DFT results

According to DFT (r2SCAN), BaLaMg2 (space group #123) has a magnetization of 0.018 T and a spin polarization at the Fermi level of -21 %.

According to DFT (r2SCAN), Y3Ga4Si2 (space group #12) has an Y-4d N(EF) per eV per Y atom of 0.47, a Ga-4s N(EF) per eV per Ga atom of 0.011, a Ga-4p N(EF) per eV per Ga atom of 0.11 and a Si-3p N(EF) per eV per Si atom of 0.090.